First-principles data

LaScNi$_{2}$Sn$_{2}$ (P-3m1, No. 164), under 2 GPa pressure
functional: OFR2
mean atomic volume: 20.0 A^3/atom

AlSiO$_{3}$ (P-31m, No. 162)
functional: PET-MAD-S 1.6 (machine-learned potential)
mean atomic volume: 10.7 A^3/atom

MgGeSe$_{2}$ (P-3m1, No. 164)
functional: SCAN
mean atomic volume: 21.9 A^3/atom

Ti3Cu2 (I4/mmm), at 8 GPa
functional: BLYP
mean atomic volume: 14.6 A^3/atom

NbW$_{3}$ (P4/mmm, No. 123)
functional: DFT-LDA
mean atomic volume: 15.7 A^3/atom

Pt$_{2}$Rh (P-3m1, No. 164)
functional: DFT-LDA
mean atomic volume: 14.3 A^3/atom

ordered Zn$_{1.5}$Cd$_{0.5}$OS (C2, No. 5), under biaxial strain of +3% in the (001) plane
functional: OFR2
mean atomic volume: 16.6 A^3/atom

Nb$_{4}$V$_{2}$C$_{3}$ (P31m, No. 157)
functional: mBEEF
mean atomic volume: 12.9 A^3/atom